First-principles data

Ta6Ni8Os8Si7 in Fm-3m was studied in r2SCAN, where its total magnetic moment per atom equals 0.00 μ_B/atom.
CsSb(PO4)2 in P-3 was studied in r2SCAN, where its total magnetic moment per atom equals 0.00 μ_B/atom.